Calculated properties

transition-state theory on rev-vdW-DF2//r2SCAN+rVV10 gives the reaction HfCl4 → HfCl3* + Cl* at a full inhibitor layer of butyl(dimethylamino)dimethylsilane (bound by SiMe2(nBu)(NMe2) + H* → SiC6H15* + C2H7N; 2.5 per nm²) on amorphous HfO2 surface with an OH density of 6.7 nm⁻² (1.19 nm² cell, gas at 10 Pa) (remark: not checked against measurements; from a constrained structure, not a true saddle; one patch of a glass that a learned potential made; the top may be a constrained point on the way into the layer; the top of the way in, as none of the reaction's own was located; with estimated vibrations) an Arrhenius Ea of the reaction from the adsorbed state at 250 °C of 1.53 eV, a log10 of the forward rate constant from the adsorbed state (s⁻¹) at 250 °C of -3.8 and a log10 of the reaction probability at 250 °C of -16.9.
transition-state theory on rev-vdW-DF2//r2SCAN+rVV10 gives the reaction OH* + PhPO3H2 → C6H6O3P* + H2O (PhPO3H2 = phenylphosphonic acid) on methylated a-SiO2 representing SiOCH, with surface densities of 2.8 nm⁻² for Si-CH3 and 1.4 nm⁻² for OH (1.45 nm² cell, gas at 10 Pa) (remark: this method missed its lab check on sticking probabilities; a higher saddle may lie on the way; one patch of a glass that a learned potential made; the slab may have a lower form) an Arrhenius Ea of the reaction from the adsorbed state at 250 °C of 0.97 eV, a log10 of the forward rate constant from the adsorbed state (s⁻¹) at 250 °C of 3.0, a log10 of the back-reaction rate constant in s⁻¹ at 250 °C of 7.4 and a log10 of the reaction probability at 250 °C of -4.4.
transition-state theory on optB88-vdW//r2SCAN+rVV10 predicts that the reaction WF6 → WF5* + F* at a full inhibitor layer of acetylacetone (enol) (bound by Hacac → C5H7O2* + ½ H2; 2.7 per nm²), less one molecule per cell, on bare W(110) (1.48 nm² cell, gas at 10 Pa) (remark: not checked against measurements; an unconfirmed saddle; with estimated vibrations) has an Arrhenius Ea of the reaction from the adsorbed state at 400 °C of 0.08 eV, a log10 of the forward rate constant from the adsorbed state (s⁻¹) at 400 °C of 12.6, a log10 of the back-reaction rate constant in s⁻¹ at 400 °C of 1.2 and a log10 of the reaction probability at 400 °C of 0.0.
transition-state theory on optB88-vdW//r2SCAN+rVV10 predicts that the reaction CH3O3S* + H2 → MeSO3H + H* at a full inhibitor layer of methanesulfonic acid (bound by MeSO3H → CH3SO3* + ½ H2; 5.9 per nm²) on Mo(110) (clean surface) (1.54 nm² cell, gas at 10 Pa) (remark: r2SCAN+rVV10 missed its lab check on layers' densities and losses; a higher saddle may lie on the way; an unconfirmed saddle; with estimated vibrations) has an Arrhenius Ea of the reaction from the adsorbed state at 250 °C of 1.08 eV, a log10 of the forward rate constant from the adsorbed state (s⁻¹) at 250 °C of 4.0, a log10 of the back-reaction rate constant in s⁻¹ at 250 °C of 8.1 and a log10 of the reaction probability at 250 °C of -13.2.